tetragonal MoW4Nb3 (P4/mmm, #123)
functional: DFT-LDA
mean density of states in a window of roughly ±0.2 eV centred on EF: 0.498 states/eV per atom